Computed values

compound, space group, case, functional, longitudinal acoustic velocity (polycrystalline average) [km/s], isotropic aggregate V_S [km/s], θ_D from elastic constants [K]
ScCu2Al, Fm-3m, on the lattice of ScCu2Ga, PET-OMAD-S (machine-learned potential), 5.508, 2.857, 393.3
LuTl3, "Pm-3m, No. 221", -, GGA-PBEsol, 2.455, 1.133, 129.9